Calculated properties

r2SCAN molecular dynamics predicts that the recoil ejection of Cl from the surface of surface obtained by adding 7.2 Cl atoms per nm² to bare Mo(110) (one trajectory with 4.51 eV imparted along the outward normal to the topmost atom, Cl, held to the surface by 3 Cl-Mo bonds, 0.84 nm² surface cell at 0 K) (remark: the fragment may still share charge with the slab where its flight was stopped) has a potential energy gain after 10.47 fs of 0.61 eV, a potential energy gain after 22.95 fs of 1.59 eV, a potential energy gain after 37.62 fs of 2.36 eV, a potential energy gain after 51.96 fs of 2.82 eV, a potential energy gain after 71.99 fs of 3.20 eV and a potential energy gain after 94.9 fs of 3.45 eV. ωB97M-V//r2SCAN+rVV10 gives the ligand transfer F* + HCl → Cl* + HF, which hands Cl to a top Al atom (originally bonded to 5 F) on fivefold-coordinated site on the α-AlF₃ (011̄2) surface (1.92 nm² surface cell) (remark: not checked against measurements; the ligand ends on another atom) a ΔEr from the lowest-energy bound state found to the separated products of 1.50 eV. r²SCAN gives one additional B atom incorporated in an amorphous Ru₅₀Ta₅₀ matrix (in one cell, at the most stable site, with nearby atoms Ru 2.09, Ru 2.12, Ru 2.13, Ta 2.36, Ru 2.44, Ta 2.47, Ta 2.54, Ta 2.81 Å away) (remark: a learned potential made the glass) a lowest of the three local vibrational mode (LVM) frequencies of B in the frozen host of 369 1/cm, a rigid-host ν_vib(B) for the middle of the three modes of 501 1/cm and a wavenumber of the highest of three localised boron modes in a rigid host of 653 1/cm. r2SCAN on HSE06 geometries predicts that Sc at the Zr position in monoclinic ZrO₂ in P2₁/c (charge +1, spin 1, about C1 symmetry, nucleus: O with 1 Sc at 2.16 Å and 2 Zr at 2.19 to 2.26 Å, with the most spin) (remark: a lower, rearranged state exists; in a test radical the isotropic part was over 25% off the all-electron value) has an isotropic ¹⁷O hyperfine constant A_iso of -42.9 MHz and an anisotropic ¹⁷O hyperfine coupling constant b (A∥ = a + 2b) of -55.2 MHz. HSE06 + one-dimensional multiphonon theory predicts that the complex formed by a native Si interstitial and substitutional Sb in c-Si (total magnetic moment 1 μB for q = 0 and 0 μB for q = -1) (remark: it has rearranged away from the named sites; other routes probably dominate; such values missed their lab check badly, and real capture can be far faster) has a direct multiphonon electron capture cross-section at 300 K, charge state 0 of 1.4e-20 cm², a direct multiphonon electron capture cross-section at 150 K, charge state 0 of 4.3e-22 cm², a direct multiphonon electron capture cross-section at 450 K, charge state 0 of 1.5e-19 cm², a Cn (300 K, direct multiphonon capture, defect charge q = 0 before capture) of 2.9e-13 cm³/s and an apparent activation energy for thermally activated electron capture, from σn(T) near 300 K, capture at charge 0 of 0.15 eV. HSE06 ΔSCF on r2SCAN geometries predicts that the complex formed by Mo at the In position and Ga at the In position in bixbyite In₂O₃ in Ia3̄ (charge +3, on the In site with 6 O at 2.13 to 2.23 Å, atom: O with 1 Mo at 1.81 Å and 2 In at 2.30 to 2.39 Å, 1.8 Å from the defect) (remark: such values missed their lab check) has an O 1s BE shift vs. pristine crystal of 1.88 eV. rev-vdW-DF2//r2SCAN+rVV10 gives the reaction S (adatom) + Si (top layer) → S (top layer) + Si (adatom) (an adatom's exchange into the top layer) on clean Si0.5Ge0.5(001)-2×1, strained to the lattice of Si (−2.0%) (2.36 nm² cell) (remark: not checked against measurements; its electronic state is in doubt; one random arrangement of the alloy) an activation energy of 1.43 eV and a barrier for the reverse reaction of 1.11 eV. rev-vdW-DF2 gives adsorbed NiI on Al-terminated Ni₂Al₃(101̄1) a d_min(Ni–Al), adsorbate Ni to surface Al of 2.36 Å, a d_min(I–Al), adsorbate I to surface Al of 2.81 Å and a Ni–I bond length in the adsorbate of 2.53 Å. HSE06 predicts that Sc at the Ge position in cristobalite-like GeSe₂ in I4̄2d has a d_min(Sc–Se), q = +1 of 2.54 Å, an off-center displacement of Sc (charge state +1) of 1.79 Å, a d_min(Sc–Se), q = -1 of 2.55 Å and an off-center displacement of Sc (charge state -1) of 0.01 Å. rev-vdW-DF2 predicts that the saddle point for H migration into the Ru(101̄1) surface (adsorbed H at 10.6 nm⁻² (7/cell), least-bound atom only, rest left on the surface, connecting its best site in the top 2.15 Å with its best site 2.15–4.3 Å into the slab) has a greatest distance moved by a host atom under the combined influence of the cell's H atoms of 0.13 Å and a host-lattice strain energy per cell due to all H atoms of 0.49 eV. r2SCAN with HSE06 band edges gives W on Al's site in Ga7AlAs8 in F-43m (an ordered alloy, in the growth that favours it most, with chemical potentials relative to the elements of 0 eV for W and -1.09 eV for Al) (remark: not converged with the cell's size; not checked against measurements) a formation energy E_f of the defect with charge +2 for a Fermi level at the top of the valence band of 2.12 eV. LAK on r2SCAN geometries gives an In atom (neighbours O at 2.10, 2.14, 2.15, 2.19 and 2.28 Å; nearest metal Zn at 2.96 Å; 5.27 Å from the defect) at an O vacancy holding one H (charge 0; as H on metal; the missing O was bonded to 3 In and 1 Zn; nearest metals Zn at 1.8 Å, In at 2.2 Å, In at 2.4 Å, In at 2.6 Å and Zn at 3.0 Å) in amorphous InGaZnO₄ (remark: not checked against measurements; a learned potential made the glass; it may ionize in a larger cell; the isotropic part lacks core polarization; this form is never the stable one in HSE06) an isotropic hyperfine parameter a for In-115 of 74.0 MHz, a ¹¹⁵In hyperfine interaction along the principal axis of weakest coupling of 73.0 MHz, a principal value of A(¹¹⁵In) with the second-largest magnitude of 73.0 MHz and a ¹¹⁵In hyperfine interaction along the principal axis of strongest coupling of 76.0 MHz. r²SCAN predicts that a native O interstitial in HfZrO₄ in Pc (total magnetic moment 1 μB for q = +1 and 0 μB for q = 0) (remark: one charge is never the lowest (negative U); such values missed their lab check) has an effective vibrational quantum ħΩ at charge +1 along the generalized coordinate Q between charge states +1 and 0 of 27 meV, a Franck–Condon relaxation energy in charge state 0 after a vertical transition from charge state +1 of 1.01 eV, a S (q = 0, from the q = +1 geometry) of 25, an effective vibrational quantum ħΩ at charge 0 along the generalized coordinate Q between charge states +1 and 0 of 33 meV and an emission bandwidth at 0 K for electron capture by a center of charge +1 of 0.54 eV. harmonic transition-state theory on rev-vdW-DF2 gives cyclo[CH(CH₃)CH₂CH₂CH₂CH₂]* + * → cyclo[C(CH₃)CH₂CH₂CH₂CH₂]* + H* over Rh(100) (remark: this method missed its lab check on barriers) a log₁₀ of the forward rate constant kf (s⁻¹) at 200 °C of 7.2, a log₁₀ of the forward rate constant kf (s⁻¹) at 300 °C of 8.1, a log₁₀ of the forward rate constant kf (s⁻¹) at 400 °C of 8.8, a 300 °C reverse rate constant per site at unit coverages, log10(k/s⁻¹) of 6.9 and a log10 of the reactive sticking coefficient at 300 °C of -1.6. r2SCAN ΔSCF on r2SCAN+rVV10 geometries predicts that a Sb atom (in C2H6O2Sb; bonded to 2 O, and to O of the surface) of the adsorbed product of the step O-Sb(OEt)2* + H2O → O-Sb(OH)(OEt)* + EtOH (earlier: Sb(OEt)3 binds at O-H and loses OEt as EtOH) on α-cristobalite SiO2(101) with 4.9 single silanols per nm² (coverage 0.61 per nm²) (remark: its lab check passed, but had no case like this; its calibration, in a metal, may not carry over; the product may have lower forms; less sure, as electrons probably drifted into a level that the hole pulls down) has a Sb 3d5/2 core-level binding energy (CLBE, from the surface's pre-adsorption vacuum level, aligned to one measured peak) of 536.81 eV. r2SCAN+rVV10 on rev-vdW-DF2 geometries predicts that an ordered monolayer of C6H6O (R-OH → RO* + ½ H2, R = phenyl) on bare NiAl(110) (remark: this kind of calculation missed its lab check) has a surface density that minimises the energy per molecule, of the two values 3.46 and 4.33 of 4.33 molecules/nm². HSE06 gives H_i defect near the interface of nitrided SiO₂ on the (112̄0) face of 4H-SiC (within amorphous SiO₂, 1.4 Å off interface 1, attached to 1 N in charge state q = +1, to 1 Si in charge state q = -1) (remark: one site in one model; shallow levels aren't counted; its depth differs with its charge) a favoured charge state with the Fermi energy at the 4H-SiC VBM of 1 e and a stable charge q for a Fermi energy at the 4H-SiC conduction-band edge of -1 e. HSE06 on r2SCAN geometries predicts that an O atom (bonded to 3 Ga at 1.84 to 1.93 Å) in non-crystalline Ga-Zn oxide of metal composition Ga:Zn = 1:1 (pristine, quenched model 4) (remark: such values missed their lab check; a learned potential made the glass) has a C_Q(¹⁷O) of 6.29 MHz. r2SCAN ΔSCF on r2SCAN+rVV10 geometries predicts that a surface Al atom (bonded to 3 O, and to Cl of the adsorbate; 0.3 Å above the adsorbate-free surface's top heavy atom) beside intact adsorbed SiH3Cl on bare α-Al2O3(0001) (coverage 0.73 per nm²) (remark: its lab check passed, but had no case like this; partly dissociated, with a bond stretched by over 18%; at best metastable, as a reacted form is lower; a bond of the surface opens) has an EB(Al 2p3/2) − EB(substrate Al 2p3/2) of -0.29 eV, an initial-state component of the Al 2p3/2 binding energy shift with respect to the substrate line of -0.59 eV and a core-hole screening contribution to the Al 2p3/2 BE shift relative to the substrate signal of 0.30 eV. G0W0@ωB97X-D3(BJ)//ωB97X-D3(BJ) gives gaseous Mo(CNMe) (name: (methyl isocyanide)molybdenum) (remark: not checked against measurements; a ground state's spin is unsure) a binding energy of occupied level 7, counted from the highest, with levels of like energy grouped of 11.2 eV, a binding energy of occupied level 8, counted from the highest, with levels of like energy grouped of 11.3 eV, a binding energy of occupied level 9, counted from the highest, with levels of like energy grouped of 13.2 eV, a binding energy of occupied level 10, counted from the highest, with levels of like energy grouped of 14.9 eV, a binding energy of occupied level 11, counted from the highest, with levels of like energy grouped of 16.8 eV and a binding energy of occupied level 12, counted from the highest, with levels of like energy grouped of 22.7 eV. ωB97M-V/SMD//B3LYP-D4 gives the aqueous cleavage of the Ge-O bond of Ge(OH)3-OGe(OH)3 (a cluster model of GeO2) by H3PO4 (6 further explicit waters, etchant at 1 mol/L, an alternative to the lowest path found, associative path) (remark: this method missed its lab check; rough, as a constrained structure stands in for a saddle) a Gibbs free energy barrier at 25 °C (largest rise from the reactants or any preceding minimum) of 49.6 kJ/mol. HSE06 predicts that O interstitial near the amorphous HfO₂/amorphous Al₂O₃ interface (interface 1, depth 1.8 Å into a-HfO₂, CN(Al) = 2 and CN(O) = 1 for charge +2, CN(Al) = 4 for charge -2) (remark: one site in one model; the defect moves or rebonds away from this site; its depth differs with its charge) has a total spin moment in charge state +2 of 0.00 μ_B, an O–O bond length, the shortest bond of the O atom, in charge state +2 of 1.485 Å and a q_IAO(O), charge state +2 of -0.43 e. r2SCAN on r2SCAN+rVV10 geometries predicts that a Hf atom (in C4H13HfN2O; bonded to 2 N and O, and to 3 O of the surface) of the adsorbed product of the step O-Hf(NMe2)3* + H2O → O-Hf(NMe2)2(OH)* + HNMe2 (earlier: Hf(NMe2)4 binds at O-H and loses NMe2 as HNMe2) on hydroxylated monoclinic HfO2(001), with 7.6 bridging OH per nm² (coverage 0.95 per nm²) (remark: the product may have lower forms) has a Bader atomic charge q(Hf) in the electronic ground state of 2.55 e, a Bader charge on Hf in the core-hole state, including the charge of the hole of 2.61 e and a Bader electron gain ΔN of the adsorbate in response to core ionization (overestimates the transferred charge) of 0.31. one-shot HSE06 on r2SCAN+rVV10 orbitals and geometries predicts that an unsupported 6-cation-layer slab model of the rutile (P42/mnm) TiO₂ (110) surface (2×1, bare, 1 Ce for Ti per cell (38 Å²), dopants in the cation layer just beneath the outermost one) (remark: not checked against measurements) has a solution energy (taking up fluorite CeO2 and giving off rutile TiO2) of 1.826 eV per Ce. r2SCAN+rVV10 predicts that a short-circuited capacitor of tetragonal P4mm KNbO₃(001) with Ir-terminated IrAl(001) electrodes (film of 16 cation layers, bottom termination NbO₂, top termination KO, CsCl-structure IrAl electrodes matched to the film lattice, ideal abrupt interfaces, single-domain, P directed away from the bottom interface) (remark: not checked against measurements; the electrode is strained by up to 6.1%; carriers spilled into the film in r2SCAN+rVV10, so barriers and fields reflect a pinned band edge, not the interface) has an out-of-plane polarization at the film center normalized to the bulk value of 88 %. r²SCAN predicts that an O vacancy with added F near the interface of amorphous ZrO2 on amorphous Al2O3 (0.9 Å into the amorphous Al2O3 from interface 1) (remark: one site in one model; includes a wider rearrangement of the stack; a lower structure may be missing; not checked against measurements) has a passivation reaction energy at the midgap Fermi level of amorphous ZrO₂, chemical potential set by F₂ molecules (negative if exothermic) of -4.76 eV and a passivation reaction energy with HF as source and 1/2 H₂ as by-product, EF at mid-gap of amorphous ZrO₂ (negative if exothermic) of -1.94 eV. transition-state theory on PBEsol with r2SCAN+rVV10's prefactor predicts that a single cobalt adatom at the B-type step edge, with its triangular microfacet, on magnesium (0001) (remark: the same calculation in r2SCAN+rVV10 missed its lab check on barriers; the adatom is metastable, as it's lower once it enters or rearranges the surface) has a rate constant k(25 °C) per path for hops along the step's lower edge of 2.1e+07 s⁻¹, a rate constant k(100 °C) per path for hops along the step's lower edge of 2e+08 s⁻¹, a rate constant k(250 °C) per path for hops along the step's lower edge of 2.7e+09 s⁻¹ and a rate constant k(400 °C) per path for hops along the step's lower edge of 1.1e+10 s⁻¹. rev-vdW-DF2 gives solid In2(C7H16NO)2(tBu)4 (C7H16NO has SMILES CC(C)(C)NCCC[O-]) (ordered model of a disordered molecular solid, space group C2/c, 4 formula units in the primitive cell, assumed isostructural with the gallium analog) a volumetric mass density of 1.312 g cm⁻³ and a length of the crystallographic unique axis of 11.388 Å. r2SCAN+rVV10 with HSE06 band edges gives interstitial K in GaAlSb2 in P-4m2 (an ordered alloy) (remark: a lower state may be missing) a max. stable charge state q of 1 e and a lowest thermodynamically stable charge state of 0.00 e. HSE06 on r2SCAN geometries gives a Zn atom (bonded to 4 O; 2.34 Å from the defect) at interstitial H (charge +1; as a hydroxyl; nearest metals Zn at 2.3 Å, Ga at 2.5 Å, Ga at 2.6 Å, In at 2.6 Å and In at 2.9 Å) in amorphous In-Ga-Zn oxide (In:Ga:Zn = 2:1:3) (remark: such values missed their lab check; a learned potential made the glass) a ⁶⁷Zn quadrupole coupling constant (C_Q) of 21.8 MHz. RPBE gives a single Cr adatom on Au(111) (remark: the same calculation in r2SCAN+rVV10 missed its lab check on metal adatoms) an Ead, free-atom reference (negative for exothermic adsorption) of -1.986 eV. PBEsol on r2SCAN geometries gives dissolved Ca in HfB2 in P6/mmm (rich limits set by the pure elements or spontaneous vacancies, ignoring other compounds) (remark: the same calculation in r2SCAN missed its lab check; may not be converged with the cell's size; this route is in doubt) a Hf-rich equilibrium activation enthalpy of diffusion via V_Hf, with its most stable site as the zero of energy of 11.80 eV and a B-rich equilibrium activation enthalpy of diffusion via V_Hf, with its most stable site as the zero of energy of 8.56 eV.